Simulation summary

formula	space group	system	theory	remark	result	measured
Al$_2$Cu$_4$TiSc	P4/mmm	-	PET-OMat-S (machine-learned potential)	-	formation energy -0.37 eV per atom	-
L1₂-ordered AgPt$_3$	-	+2% uniaxial strain along [110]	optB86b-vdW	-	density of states within about 0.2 eV of the Fermi level 0.946 states/eV per atom; mean Fermi velocity 4.092 10⁵ m/s; energy relative to the unstrained cell 3.068 meV/atom; uniaxial stress, positive in tension 2.896 GPa	-
RbCsAg$_3$AuSb$_2$	Cm, #8	-	optB86b-vdW	doubtful	mean electron effective mass 0.30 electron masses	-
arsenic trisulfide (As$_2$S$_3$)	Pmn2$_1$	-	rVV10	-	calculated smallest direct gap 1.935 eV	As2S3 (phase not stated): smallest direct gap 2.9 eV (single crystal, 10 K, strong direct-transition edge, optical absorption)
ThOHI	R-3m	-	HSE06+D3(BJ)	-	lowest optical phonon at the zone centre (negative if imaginary) 53.31 cm⁻¹	-
AlInSc$_2$N$_4$	Pm	+1% biaxial strain in the (010) plane	GGA-PBEsol	-	energy relative to the unstrained cell 1.564 meV/atom; mean in-plane stress, positive in tension 2.057 GPa	-
Ni$_3$Li$_2$Si	R-3m	-	r2SCAN+rVV10	-	formation energy -0.27 eV per atom	-
SnPt$_2$HfCa	I-4m2	on the lattice of CaTiPt2Sn	GGA-PBEsol	-	density of states within about 0.2 eV of the Fermi level 0.568 states/eV per atom	-
LiAlSi	F-43m	-	PET-OMAD-S (machine-learned potential)	-	longitudinal speed of sound in a polycrystal 8.186 km/s; transverse speed of sound in a polycrystal 5.027 km/s; elastic Debye temperature 641.1 K	-
MgAt2	P42/nmc	-	PET-MAD-S 1.6+D3(BJ) (machine-learned potential)	-	volume 42.0 Å³ per atom	-
Ga$_4$P$_3$As	Amm2	-	HSE	-	calculated smallest direct gap 2.151 eV	-
SSeTe₂Ti₂	P3m1	-3.6% biaxial strain in (0001), no Poisson relaxation	r2SCAN+rVV10	-	lowest optical phonon at the zone centre (negative if imaginary) 27.62 cm⁻¹	-
TiYN$_2$	R-3m	on the lattice of YHfN2	HSE	-	calculated band gap 0.00 eV	-
Zr$_3$MgN	Pmmm	at 4 GPa	r²SCAN	without LO-TO splitting	highest zone-center phonon frequency 584 cm⁻¹	-
TiAg$_2$CdS$_4$	I-4	-	GGA-PBEsol	-	formation energy -0.64 eV per atom	-
Zn$_2$Ti$_6$As	P-62m	-	r²SCAN	-	density of states within about 0.2 eV of the Fermi level 0.860 states/eV per atom	-